Calculations on Sm2CrCo3Si4 (space group P-4m2) with DFT (r2SCAN) yield a shear modulus of 68 GPa and a Young's modulus of 171 GPa.
With DFT (r2SCAN), we obtain for GaAlO2 (space group R-3m) a shear modulus of 134 GPa and a Young's modulus of 320 GPa.